Calculated properties

r2SCAN+D3(BJ)-ATM run on Pd₅SnSe₂ [I4/mmm, no. 139], under biaxial strain of +3% in the (001) plane (remark: doubtful) finished: energy relative to the unstrained structure = 8.897 meV per atom
rev-vdW-DF2 run on antiperovskite Ca₃SnO [Pm3̄m, no. 221], under uniaxial strain of -4.5% in the [111] direction finished: energy relative to the unstrained structure = 18.21 meV per atom, uniaxial stress (tension positive) = -5.894 GPa
vdW-DF-C09 run on BaLaAgS₃ [Cmcm, no. 63], under uniaxial strain of +1.5% in the [001] direction finished: energy relative to the unstrained structure = 1.379 meV per atom, uniaxial stress (tension positive) = 1.176 GPa
MACE-MPA-0 (machine-learned potential) run on Ga₄B₂As₃Sb₃ [P3m1, no. 156], under biaxial strain of +0.5% in the (0001) plane finished: energy relative to the unstrained structure = 0.325 meV per atom, average in-plane stress (tensile positive) = 0.458 GPa
PET-OMAD-S+D3(BJ) (machine-learned potential) run on 3R-WSe₂ [R3m, no. 160], +1% equibiaxial strain in (0001), other strain components zero finished: energy relative to the unstrained structure = 3.079 meV per atom, average in-plane stress (tensile positive) = 2.599 GPa
PET-OMat-S (machine-learned potential) run on WZnAl₂ [I4̄m2, no. 119], under biaxial strain of +1% in the (001) plane finished: energy relative to the unstrained structure = 2.880 meV per atom, average in-plane stress (tensile positive) = 3.023 GPa
DFT (PBEsol) run on Zn₄SSe₃ [Cm, no. 8], -1.5% equibiaxial strain in (001), other strain components zero finished: energy relative to the unstrained structure = 4.886 meV per atom, average in-plane stress (tensile positive) = -2.502 GPa
r2SCAN+D3(BJ) run on gamma-InSe, under biaxial strain of +1.2% in the (0001) plane finished: energy relative to the unstrained structure = 2.151 meV per atom, average in-plane stress (tensile positive) = 0.979 GPa
DFT (PBEsol) run on Na₂LiRhH₆ [P3̄m1, no. 164], under biaxial strain of -1.6% in the (0001) plane finished: energy relative to the unstrained structure = 1.247 meV per atom, average in-plane stress (tensile positive) = -1.056 GPa
r2SCAN+D3(BJ) run on InAlCl₆ [C2, no. 5], +1% equibiaxial strain in (001), other strain components zero finished: energy relative to the unstrained structure = 1.198 meV per atom, average in-plane stress (tensile positive) = 0.772 GPa
PET-OMAD-S (machine-learned potential) run on NiAs-type SnCu [P6₃/mmc, no. 194], under biaxial strain of +1.2% in the (101̄0) plane finished: energy relative to the unstrained structure = 1.918 meV per atom, average in-plane stress (tensile positive) = 1.418 GPa
DFT-LDA run on LuScAs₂O₈ [I4̄m2, no. 119], under +1.5% shear between [001] and [100] finished: energy relative to the unstrained structure = 0.650 meV per atom, shear stress τ = 1.172 GPa
MACE-MPA-0 (machine-learned potential) run on CN [Pnnm, no. 58], under biaxial strain of +0.8% in the (010) plane finished: energy relative to the unstrained structure = 2.040 meV per atom, average in-plane stress (tensile positive) = 6.446 GPa
MACE-MPA-0 (machine-learned potential) run on L12 Fe₃Pt, under biaxial strain of +1.5% in the (111) plane finished: energy relative to the unstrained structure = 5.486 meV per atom, average in-plane stress (tensile positive) = 4.365 GPa
GFN1-xTB (tight binding) run on AlB₄N₃P₂ [R3m, no. 160], -3% equibiaxial strain in (0001), other strain components zero finished: energy relative to the unstrained structure = 26.38 meV per atom, average in-plane stress (tensile positive) = -15.84 GPa
PET-OMat-S (machine-learned potential) run on Al₃P₂As [I4̄m2, no. 119], under biaxial strain of -0.5% in the (110) plane finished: energy relative to the unstrained structure = 0.420 meV per atom, average in-plane stress (tensile positive) = -0.614 GPa
MACE-MPA-0 (machine-learned potential) run on β-Al₂TiO₅ [Cmcm, no. 63], +2.4% uniaxial deformation along [010], cell otherwise fixed finished: energy relative to the unstrained structure = 6.084 meV per atom, uniaxial stress (tension positive) = 7.610 GPa
r2SCAN meta-GGA run on YScGaN₃ [P3m1, no. 156], under uniaxial strain of +1% in the [11̄00] direction finished: energy relative to the unstrained structure = 0.583 meV per atom, uniaxial stress (tension positive) = 1.546 GPa
r2SCAN meta-GGA run on GaAl₂B₂N₅ [Cm, no. 8], under +5.4% shear between [001] and [010] finished: energy relative to the unstrained structure = 13.14 meV per atom, shear stress τ = 8.812 GPa
r2SCAN+D3(BJ) run on KGeO6I [P312], +2.4% uniaxial strain along [1-100] finished: energy relative to the unstrained structure = 4.045 meV per atom, uniaxial stress (tension positive) = 3.755 GPa
DFT (PBEsol) run on HfSi₅C₆ [R3, no. 146], under biaxial strain of +3% in the (0001) plane finished: energy relative to the unstrained structure = 29.04 meV per atom, average in-plane stress (tensile positive) = 13.44 GPa
MACE-MPA-0 (machine-learned potential) run on Zn₆S₂TeSe₃ [P1, no. 1], under uniaxial strain of +1.5% in the [001] direction finished: energy relative to the unstrained structure = 1.167 meV per atom, uniaxial stress (tension positive) = 1.075 GPa
PET-OMat-S (machine-learned potential) run on Ti₂VSi₃ [Amm2, no. 38], under biaxial strain of -0.8% in the (100) plane finished: energy relative to the unstrained structure = 0.777 meV per atom, average in-plane stress (tensile positive) = -1.166 GPa
r2SCAN meta-GGA run on InAl2P2Sb [Cm], +2.4% uniaxial strain along [100], other dimensions held finished: energy relative to the unstrained structure = 6.014 meV per atom, uniaxial stress (tension positive) = 3.203 GPa
DFT (PBEsol) run on RbK₂ReO₄ [I4̄, no. 82], under biaxial strain of -0.8% in the (001) plane finished: energy relative to the unstrained structure = 0.532 meV per atom, average in-plane stress (tensile positive) = -0.557 GPa
vdW-DF-C09 run on pyrite-type CdO₂, under biaxial strain of -1.2% in the (110) plane finished: energy relative to the unstrained structure = 1.682 meV per atom, average in-plane stress (tensile positive) = -1.743 GPa
DFT-LDA run on CsPbBr₃ [R3̄c, no. 167], under biaxial strain of +1.5% in the (0001) plane finished: energy relative to the unstrained structure = 1.739 meV per atom, average in-plane stress (tensile positive) = 0.510 GPa
r2SCAN meta-GGA run on Ga₃BP₄ [P4̄m2, no. 115], +2.25% equibiaxial strain in (001), other strain components zero finished: energy relative to the unstrained structure = 12.47 meV per atom, average in-plane stress (tensile positive) = 4.712 GPa
r2SCAN meta-GGA run on cubic BaF₂, +1.6% equibiaxial strain in (110), other strain components zero finished: energy relative to the unstrained structure = 3.165 meV per atom, average in-plane stress (tensile positive) = 2.096 GPa
DFT-LDA run on MgSbO2F [P21/m], -1% uniaxial strain along [001] finished: energy relative to the unstrained structure = 0.430 meV per atom, uniaxial stress (tension positive) = -0.984 GPa
MS-B86bl run on zinc-blende GaN [F4̄3m, no. 216], under uniaxial strain of -1.5% in the [111] direction finished: energy relative to the unstrained structure = 2.966 meV per atom, uniaxial stress (tension positive) = -5.708 GPa
PBEsol+D3(BJ) run on InGa2Al3As6 [P3m1], +3% biaxial strain in the (0001) plane finished: energy relative to the unstrained structure = 19.51 meV per atom, average in-plane stress (tensile positive) = 4.336 GPa